Simulation summary

compound & symmetry & case & method & result \\
\hline
chalcopyrite ZnSiAs$_2$ & I$\bar{4}$2d & holes & r2SCAN + SOC & maximum power factor divided by relaxation time at 300 K with a Seebeck coefficient magnitude of at least 100 μV/K 8.1 ×10¹⁰ W/(m K² s); maximum power factor divided by relaxation time at 600 K with a Seebeck coefficient magnitude of at least 100 μV/K 33 ×10¹⁰ W/(m K² s) \\
Ba$_3$(BO$_3$)$_2$ & R$\bar{3}$c & electron transport & r2SCAN + SOC & maximum power factor divided by relaxation time at 300 K with a Seebeck coefficient magnitude of at least 100 μV/K 20 ×10¹⁰ W/(m K² s) \\